Simulation summary

LAK on r²SCAN geometries predicts that AlP (space group F-43m) doped with 7.6×10²⁰ cm⁻³ Si occupying 3.12% of the P sublattice (periodic array of neutral dopants, at the undoped r2SCAN lattice, site symmetry -43m, no spin-orbit coupling) (remark: not checked against measurements; another form is close in energy, and other methods may prefer it; its carriers are neither clearly free nor bound; the valence band edge is ill-defined) has a shift due to doping of the lowest-energy minority-spin level arising from the splitting of the valence band maximum (VBM) of -0.235 eV, a spectral weight of the lowest minority-spin level formed by the splitting of the top of the valence band of 47 %, a change in energy with doping of the next-to-lowest level split from the top of the valence band, for minority spin of 0.390 eV and a share of the valence-band-edge spectral weight in its second-lowest split component (minority spin) of 52 %.

HSE06 on r²SCAN geometries predicts that 3C-SiC:Tl (F-43m, [Tl] = 3.0×10²¹ cm⁻³, 6.25% of C sites) (periodic array of neutral dopants, at the undoped r2SCAN lattice, no spin-orbit coupling) (remark: not checked against measurements; the valence band edge is ill-defined) has a doping-induced shift of the lowest VBM-derived level of -0.571 eV, a lowest-sublevel spectral weight of the split valence band edge Ev of 69 %, a doping-induced shift of the second-lowest VBM-derived level of 2.287 eV and a spectral weight carried by the second-lowest component of the split valence band maximum of 22 %.

HSE06 on r²SCAN+rVV10 geometries gives 2H-phase MoS2 (P63/mmc) with 2.08% N-for-S substitution (dopant concentration 7.7×10²⁰ cm⁻³) (bulk layered crystal, periodic array of neutral dopants, at the undoped r2SCAN+rVV10 lattice, no spin-orbit coupling) (remark: not checked against measurements; its carriers are neither clearly free nor bound; the valence band edge is ill-defined) a doping-induced shift of the lowest VBM-derived level of -0.615 eV, a lowest-sublevel spectral weight of the split valence band edge Ev of 19 %, a doping-induced shift of the second-lowest VBM-derived level of 0.264 eV and a spectral weight carried by the second-lowest component of the split valence band maximum of 77 %.

TASK on r²SCAN geometries predicts that heavily C-doped InN (P6₃mc) at a doping level of 8.9×10²⁰ cm⁻³ (2.78% of In replaced) (periodic array of neutral dopants, at the undoped r2SCAN lattice, site symmetry m, no spin-orbit coupling) (remark: not checked against measurements) has a doping-induced shift of the lowest VBM-derived level of -0.120 eV, a lowest-sublevel spectral weight of the split valence band edge Ev of 26 %, a doping-induced shift of the second-lowest VBM-derived level of 0.022 eV and a spectral weight carried by the second-lowest component of the split valence band maximum of 42 %.

r²SCAN predicts that BAs (F-43m) with Cd on 1.56% of the B sites (5.7×10²⁰ cm⁻³) (periodic array of neutral dopants, at the undoped r2SCAN lattice, no spin-orbit coupling) (remark: not checked against measurements; its carriers are neither clearly free nor bound; the valence band edge is ill-defined) has a doping-induced shift of the lowest VBM-derived level of -0.440 eV, a lowest-sublevel spectral weight of the split valence band edge Ev of 33 %, a doping-induced shift of the second-lowest VBM-derived level of 0.276 eV and a spectral weight carried by the second-lowest component of the split valence band maximum of 64 %.

HSE06 on r²SCAN geometries predicts that Zn2SnO4 (P4122) doped to 1.5×10²¹ cm⁻³ with Mo on the Sn sublattice (12.5% of sites) (periodic array of neutral dopants, at the undoped r2SCAN lattice, no spin-orbit coupling) (remark: not checked against measurements) has a shift due to doping of the lowest-energy majority-spin level arising from the splitting of the valence band maximum (VBM) of -0.092 eV, a share of the majority-spin VBM spectral weight carried by the lowest split level of 19 %, a dopant-induced shift ΔE of the second-lowest sublevel of the majority-spin valence-band edge of 0.002 eV and a spectral weight of the second-lowest-energy component of the split valence band maximum in the majority-spin channel of 77 %.

TASK on r²SCAN geometries gives InP (space group F-43m) doped with Sn to 1.2×10²¹ cm⁻³ (6.25% substitution of P) (periodic array of neutral dopants, at the undoped r2SCAN+rVV10 lattice, no spin-orbit coupling) (remark: not checked against measurements; its carriers are neither clearly free nor bound; the valence band edge is ill-defined) a doping-induced shift of the lowest VBM-derived level of -0.514 eV, a lowest-sublevel spectral weight of the split valence band edge Ev of 29 %, a doping-induced shift of the second-lowest VBM-derived level of 0.477 eV and a spectral weight carried by the second-lowest component of the split valence band maximum of 67 %.

HSE06 on r²SCAN+rVV10 geometries gives heavily P-doped γ-InSe (R3m), [P] = 5.3×10²⁰ cm⁻³ (3.12% of Se sites) (bulk layered crystal, periodic array of neutral dopants, site beside 3 In (in its layer's lower half, along z), at the undoped r2SCAN+rVV10 lattice, site symmetry 3m, no spin-orbit coupling) (remark: not checked against measurements; another form is close in energy, and other methods may prefer it) a doping-induced shift of the lowest VBM-derived level of -0.518 eV, a lowest-sublevel spectral weight of the split valence band edge Ev of 10 %, a doping-induced shift of the second-lowest VBM-derived level of 0.192 eV and a spectral weight carried by the second-lowest component of the split valence band maximum of 89 %.

TASK on r²SCAN geometries predicts that In2O3:Br (Ia-3, 4.17% of O sites, [Br] = 1.9×10²¹ cm⁻³) (periodic array of neutral dopants, at the undoped r2SCAN lattice, no spin-orbit coupling) (remark: not checked against measurements) has a doping-induced shift of the lowest VBM-derived level of -0.080 eV, a lowest-sublevel spectral weight of the split valence band edge Ev of 9 %, a doping-induced shift of the second-lowest VBM-derived level of -0.027 eV, a spectral weight carried by the second-lowest component of the split valence band maximum of 62 %, a doping-induced shift of the third-lowest split valence band edge level of 0.083 eV and a share of spectral weight in the third-lowest sublevel of the split VBM of 8 %.

TASK on r²SCAN+rVV10 geometries predicts that 2H-phase MoSe2 (P63/mmc) with 4.17% Fe-for-Mo substitution (dopant concentration 6.7×10²⁰ cm⁻³) (bulk layered crystal, periodic array of neutral dopants, at the undoped r2SCAN+rVV10 lattice, site symmetry mm2, no spin-orbit coupling) (remark: not checked against measurements; another form is close in energy, and other methods may prefer it) has a shift due to doping of the lowest-energy majority-spin level arising from the splitting of the valence band maximum (VBM) of -0.301 eV, a share of the majority-spin VBM spectral weight carried by the lowest split level of 34 %, a dopant-induced shift ΔE of the second-lowest sublevel of the majority-spin valence-band edge of 0.091 eV and a spectral weight of the second-lowest-energy component of the split valence band maximum in the majority-spin channel of 58 %.

LAK on r²SCAN geometries predicts that heavily Cd-doped GaAlAs2 (P-4m2) with 6.25% substitution on the Al sublattice (6.8×10²⁰ cm⁻³) (ordered alloy, periodic array of neutral dopants, at the undoped r2SCAN lattice, no spin-orbit coupling) (remark: not checked against measurements) has a doping-induced shift of the lowest VBM-derived level of -0.565 eV, a lowest-sublevel spectral weight of the split valence band edge Ev of 10 %, a doping-induced shift of the second-lowest VBM-derived level of 0.133 eV and a spectral weight carried by the second-lowest component of the split valence band maximum of 88 %.

LAK on r²SCAN geometries predicts that ZnO (hexagonal, P63mc) with 6.25% Ti occupancy on the Zn site (2.6×10²¹ cm⁻³) (periodic array of neutral dopants, at the undoped r2SCAN lattice, site symmetry m, no spin-orbit coupling) (remark: not checked against measurements; another form is close in energy, and other methods may prefer it) has a shift due to doping of the lowest-energy majority-spin level arising from the splitting of the valence band maximum (VBM) of -0.594 eV, a share of the majority-spin VBM spectral weight carried by the lowest split level of 8 %, a dopant-induced shift ΔE of the second-lowest sublevel of the majority-spin valence-band edge of -0.023 eV and a spectral weight of the second-lowest-energy component of the split valence band maximum in the majority-spin channel of 73 %.